| crystal | system | method | remark | result |
|---|---|---|---|---|
| amorphous TiO2 surface with an OH density of 4.1 nm⁻² | bis(ethylcyclopentadienyl)ruthenium adsorbed on a full inhibitor layer of pyridine (bound by pyridine + H* → C5H6N*; 1.4 per nm²), less one molecule per cell,, 1.46 nm² cell, gas at 10 Pa | transition-state theory on rev-vdW-DF2//r²SCAN+rVV10 | not checked against measurements; one patch of a glass that a learned potential made; with estimated vibrations | log10 of the equilibrium fractional coverage by the intact molecule, ignoring reactions (250 °C) -7.4 |
| clean Cu(111) | (cyclopentadienyl)tris(dimethylamido)hafnium adsorbed on a full inhibitor layer of 1-octanethiol (bound by OctSH → C8H17S* + ½ H2; 6.1 per nm²), less one molecule per cell,, 1.48 nm² cell, gas at 10 Pa | transition-state theory on rev-vdW-DF2//r²SCAN+rVV10 | not checked against measurements; with estimated vibrations | log10 of the equilibrium fractional coverage by the intact molecule, ignoring reactions (250 °C) -11.2 |
| amorphous Si3N4 with 4.3×10¹⁴ cm⁻² NH2 and 4.3×10¹⁴ cm⁻² NH | (cyclopentadienyl)tris(dimethylamido)hafnium adsorbed on a full inhibitor layer of benzotriazole (bound by benzotriazole + NH2* → C6H4N3* + NH3; 3.4 per nm²), less one molecule per cell,, 1.16 nm² cell, gas at 10 Pa | transition-state theory on ωB97M-V//r²SCAN+rVV10 | not checked against measurements; one patch of a glass that a learned potential made; the slab has a lower form; with estimated vibrations | log10 of the equilibrium fractional coverage by the intact molecule, ignoring reactions (250 °C) -4.5 |
| clean W(110) | Mo(CO)6 adsorbed on a full inhibitor layer of benzaldehyde (bound by benzaldehyde → C7H5O* + ½ H2; 2.0 per nm²), 1.48 nm² cell, gas at 10 Pa | transition-state theory on rev-vdW-DF2//r²SCAN+rVV10 | not checked against measurements; with estimated vibrations | log10 of the equilibrium fractional coverage by the intact molecule, ignoring reactions (250 °C) -11.5 |
| amorphous HfO2 surface with an OH density of 6.7 nm⁻² | WF6 adsorbed, 1.19 nm² cell, gas at 10 Pa | transition-state theory on optB88-vdW//r²SCAN+rVV10 | not checked against measurements; includes a rearrangement of the surface; one patch of a glass that a learned potential made | log10 of the equilibrium fractional coverage by the intact molecule, ignoring reactions (250 °C) 0.0 |
| amorphous SiO2 surface with an OH density of 4.1 nm⁻² | (2,4-dimethylpentadienyl)(ethylcyclopentadienyl)ruthenium adsorbed on a full inhibitor layer of (dimethylamino)trimethylsilane (bound by SiMe3(NMe2) + H* → SiC3H9* + C2H7N; 2.8 per nm²), 1.45 nm² cell, gas at 10 Pa | transition-state theory on rev-vdW-DF2//r²SCAN+rVV10 | not checked against measurements; one patch of a glass that a learned potential made; the slab has a lower form; with estimated vibrations | log10 of the equilibrium fractional coverage by the intact molecule, ignoring reactions (250 °C) -11.3 |
| clean Mo(110) | tetrakis(dimethylamido)hafnium adsorbed on a full inhibitor layer of aniline (bound by aniline → C6H6N* + ½ H2; 2.6 per nm²), less one molecule per cell,, 1.54 nm² cell, gas at 10 Pa | transition-state theory on rev-vdW-DF2//r²SCAN+rVV10 | not checked against measurements; with estimated vibrations | log10 of the equilibrium fractional coverage by the intact molecule, ignoring reactions (250 °C) -7.7 |
| bare Pt(111) | bis(dimethylamino)dimethylsilane adsorbed, 1.07 nm² cell, gas at 10 Pa | transition-state theory on rev-vdW-DF2//r²SCAN+rVV10 | this method missed its lab check on desorption; its electronic state is in doubt | log10 of the equilibrium fractional coverage by the intact molecule, ignoring reactions (250 °C) -2.1 |
| clean TiN (100) facet | (2,4-dimethylpentadienyl)(ethylcyclopentadienyl)ruthenium adsorbed on a full inhibitor layer of aniline (bound by aniline → C6H6N* + ½ H2; 4.5 per nm²), 1.78 nm² cell, gas at 10 Pa | transition-state theory on optB88-vdW//r²SCAN+rVV10 | not checked against measurements; its electronic state is in doubt; with estimated vibrations | log10 of the equilibrium fractional coverage by the intact molecule, ignoring reactions (250 °C) -9.1 |
| amorphous Ta2O5 surface with an OH density of 4.7 nm⁻² | MoO2Cl2 adsorbed on a full inhibitor layer of bis(dimethylamino)dimethylsilane (bound by SiMe2(NMe2)2 + H* → SiC4H12N* + C2H7N; 3.1 per nm²), 1.27 nm² cell, gas at 10 Pa | transition-state theory on optB88-vdW//r²SCAN+rVV10 | not checked against measurements; one patch of a glass that a learned potential made; the slab has a lower form; with estimated vibrations | log10 of the equilibrium fractional coverage by the intact molecule, ignoring reactions (400 °C) -7.2 |
| amorphous Al2O3 with 7.2 OH per nm² | HfI4 adsorbed, 1.11 nm² cell, gas at 10 Pa | transition-state theory on optB88-vdW//r²SCAN+rVV10 | not checked against measurements; includes a surface proton's move; one patch of a glass that a learned potential made; the slab has a lower form | log10 of the equilibrium fractional coverage by the intact molecule, ignoring reactions (250 °C) 0.0 |
| silicon (100) surface, 2×1 dimer reconstruction, with one hydrogen atom on each dimer atom | AsH3 adsorbed, 1.18 nm² cell, gas at 10 Pa | transition-state theory on rev-vdW-DF2//r²SCAN+rVV10 | not checked against measurements | log10 of the equilibrium fractional coverage by the intact molecule, ignoring reactions (250 °C) -9.2 |